First-principles data

monoclinic ZrO₂, space group P21/c, doped with nickel (9.38% of cation sites) and containing 4.69% compensating oxygen vacancies, zero stress, one Zr₂₉Ni₃O₆₁ special quasirandom structure (SQS) by HSE06 => average clamped static dielectric constant 18.3, smallest principal component of the clamped static dielectric tensor 16.4, intermediate principal static dielectric constant (strain-clamped) 18.5, largest principal low-frequency dielectric constant, clamped (fixed strain) 20.0